Computed values

compound, space group, case, functional, remark, result
ZrZnCu₄, "F-43m, no. 216", -, OFR2, -, volume 13.4 Å³/atom
Pb₃Sn₂S₂Se₃, "R3m, no. 160", "-1.5% biaxial strain in (11-20), no Poisson relaxation", GGA-PBEsol, without LO-TO splitting, highest zone-center phonon frequency 228 cm-1
HgMg₃SeTe₃, "Amm2, no. 38", -, HSE, -, formation energy -0.92 eV/atom
V₄Ni, "C2/m, no. 12", (001) plane strained biaxially by -3%, r²SCAN, -, volume 12.4 Å³/atom
TiMo₃N₄, "P-6m2, no. 187", -, LDA, -, volume 9.6 Å³/atom
KNa₂PO₃S, "Cm, no. 8", (001) plane strained biaxially by -1%, r²SCAN, -, longest distance from O to its first shell of neighbours 1.536 Å; strain normal to the (001) plane 0.670 %
VIr₅, "Cmmm, no. 65", -, MACE-MPA-0 (machine-learned potential), -, bulk modulus 374 GPa
Zr₂CuHg, "P4/mmm, no. 123", -, GGA-PBEsol, -, formation energy -0.20 eV/atom
Au₅Ag, "P2/m, no. 10", -, r2SCAN+D3(BJ), -, volume 17.2 Å³/atom
C40 VSi2, P6222, +2.4% uniaxial strain along [11-20], r²SCAN, without LO-TO splitting, highest zone-center phonon frequency 429 cm-1
Sc₂SiGeS₆, "R3, no. 146", -, rVV10, -, lowest optical phonon at the zone centre (negative if imaginary) 98.97 cm⁻¹
IrPd3, Pm-3m, -, MS2, -, formation energy 0.14 eV/atom
TaMo₅Ir₂, "P-4m2, no. 115", -, GGA-PBEsol, -, elastic constant C33 526.5 GPa; elastic constant C44 87.21 GPa; Poisson's ratio (Hill average) 0.321; longitudinal speed of sound in a polycrystal 5.686 km/s; transverse speed of sound in a polycrystal 2.922 km/s; elastic Debye temperature 392.1 K
α-HgS, -, (11-20) plane strained biaxially by -0.8%, LDA, -, "energy relative to the unstrained cell 0.664 meV/atom; mean in-plane stress, positive in tension -0.585 GPa"
RbBrF₆, "R-3m, no. 166", keeping the KBrF₆ lattice, r²SCAN, -, computed band gap 4.11 eV
TiIrZnAl, F-43m, -, r²SCAN, -, mean electron effective mass 1.29 m_e
MgCd₂Hg₂Te₅, "R3m, no. 160", "+2% biaxial strain in (0001), no Poisson relaxation", r²SCAN, -, mean distance to the nearest neighbour 2.862 Å; shortest distance from Te to its first shell of neighbours 2.832 Å; longest distance from Te to its first shell of neighbours 2.885 Å
Ti₃Ru₅, "P-6m2, no. 187", -, GGA-PBEsol, without LO-TO splitting, highest zone-center phonon frequency 276 cm-1
zincblende MgSe, -, -, LAK, -, volume 26.5 Å³/atom
YFe₂GeSi, "I4mm, no. 107", (001) plane strained biaxially by +1.5%, HISS, doubtful: the cell isn't fully relaxed, net magnetic moment 1.14 μB/atom
Sc₃Sb₂Se, "Immm, no. 71", -2.4% strain applied along the [100] axis, GGA-PBEsol, without LO-TO splitting, highest zone-center phonon frequency 251 cm-1
Ca₂Mg₂AsS₂Cl, "Imm2, no. 44", keeping the Ca₂Mg₂AsSe₂Cl lattice, r²SCAN, without LO-TO splitting, highest zone-center phonon frequency 286 cm-1
c-Zr₃N₄, "I-43d, no. 220", (001) plane strained biaxially by -2%, Hartree-Fock, without LO-TO splitting, highest zone-center phonon frequency 782 cm-1
YZnSi, "I4₁md, no. 109", -, SevenNet-l3i5 (machine-learned potential), without LO-TO splitting, highest zone-center phonon frequency 345 cm-1